Calculated properties

compound  case  method  remark  IR intensity gain per cell, expressed as a single line of equal peak height [km/mol]
hydroxyl-terminated α-Al2O3(0001) (15.3 μ-OH/nm²)  gain peak (mostly the O-H stretch of weakly hydrogen-bonded OH bonded to two Al) in the infrared difference spectrum (after less before, reacting groups only, field normal to the surface, 20 cm-1 line width) of the step O-SiMe3* + TiCl4 → O-TiCl3* + SiMe3Cl (earlier: SiMe3(NMe2) binds at O-H and loses NMe2 as HNMe2), A_cell = 1.4 nm²  r²SCAN+rVV10  not checked against measurements; the product may have lower forms  46